Calculated properties

Q: What does DFT (r2SCAN) give for trigonal Ba5NiSn3O12 (space group P31m)?
A: The net magnetization is 0.10 μ_B/atom.